Calculations on the gas-phase dissociative electron attachment e⁻ + GeMe3(CF3) → GeMe2(CF3)⁻ + CH3 with B2GP-PLYP-D3(BJ)//ωB97X-D3(BJ) (remark: not checked against measurements) yield a thermochemical threshold Eth(0 K) of 1.44 eV.
Calculations on electron-impact ion-pair formation from gas-phase SbO₂ giving SbO⁺ and O⁻ with CCSD(T)//ωB97X-D3(BJ) (remark: not checked against measurements) yield a thermochemical threshold Eth(0 K) of 9.58 eV.